Simulation summary

Within rVV10, hexagonal SnSTe (P-6m2, No. 187) is found to have a min. optical phonon freq. at Γ (imag. as negative) of -60.37 cm-1.
Within HSE, tetragonal AgCd2InS4 (I-42m, No. 121) ((001)-plane biaxial strain: -3%) (remark: without LO-TO splitting) is found to have a highest Γ-point phonon frequency of 325 cm-1.
cubic BeZn3S4 (P-43m, No. 215) was studied in MACE-MPA-0+D3(BJ) (machine-learned potential), where its min. optical phonon freq. at Γ (imag. as negative) equals 88.91 cm-1.
Within GGA-PBEsol, cubic La3AlO (Pm-3m, No. 221) (+2.25% shear deformation between [110] and [001]) (remark: without LO-TO splitting) is found to have a highest Γ-point phonon frequency of 373 cm-1.
tetragonal YZrZnCd (I4/mmm, No. 139) was studied in HSE, where its incompressibility equals 79 GPa.
Within GGA-PBEsol, tetragonal Al2NP (P-4m2, No. 115) is found to have an E_f of -0.74 eV/atom.
Within PET-MAD-S 1.6 (machine-learned potential), orthorhombic Be2Mg2STe3 (Pmm2, No. 25) is found to have a min. optical phonon freq. at Γ (imag. as negative) of 44.69 cm-1.
Within GLLB-SC, tetragonal Cd4O3S (I-42m, No. 121) (at p = 12 GPa) is found to have a calculated band gap of 1.06 eV.
Within r²SCAN, SrAuZnGa (R3m) is found to have a density of states N(E) averaged over approximately EF ± 0.2 eV of 0.566 states/eV per atom and a mean Fermi speed of 5.209 10⁵ m/s.
rhombohedral Cd2Zn3S3Te2 (R3m, No. 160) was studied in HSE, where its calculated band gap equals 0.62 eV.
Experimentally, unstrained CdSe (P63mc) has a band gap of 1.8 eV (295 K). wurtzite CdSe (uniaxially strained by +2% along [1-100], zero transverse strain) was studied in GW (G0W0 from PBEsol), where its calculated minimum direct energy gap equals 1.145 eV.
Experiment gives AlP (phase not stated) a band gap of 2.45 eV (approximate). Within SCAN, tetragonal AlP (I4mm, No. 107) is found to have a calculated band gap of 0.00 eV.
tetragonal AlTaGe (P4/nmm, No. 129) was studied in optB88-vdW (remark: doubtful: it includes the strain energy of another functional's geometry), where its E_f equals -0.18 eV/atom.
Within GGA-PBEsol, monoclinic Ag2HgHfSTe3 (Cm, No. 8) is found to have a GH of 8.55 GPa, a Young's modulus (Voigt–Reuss–Hill average) of 23.58 GPa, a Poisson's ratio νH in the Hill approximation of 0.379, an isotropic aggregate VP of 2.489 km s⁻¹ and a speed of sound (shear waves, polycrystal) of 1.100 km s⁻¹.
Within BLYP, monoclinic ScNbO4 (C2/m, No. 12) is found to have an E_f of -3.39 eV/atom.
Cs2MoF5 (P4/mmm) (-1.5% biaxial strain in the (001) plane) was studied in r²SCAN (remark: not the ground state), where its mean atomic volume equals 22.4 Å^3/atom.